DFT results

Crystal & Case & Functional & Remark & Saddle-point energy relative to the isolated reactants [eV] & Transition-state energy difference between the inhibited and uninhibited surfaces (inhibited − uninhibited, each at its best site) [eV] \\
\hline
bare W(110) & reaction MoCl5 → MoCl4* + Cl* at a full inhibitor layer of pyridine (bound by pyridine → C5H4N* + ½ H2; 4.7 per nm²), 1.48 nm² cell & rev-vdW-DF2//r²SCAN+rVV10 & not checked against measurements; the inhibitors move aside, over an unknown barrier; the top may be a constrained point on the way into the layer & -0.84 & 5.30 \\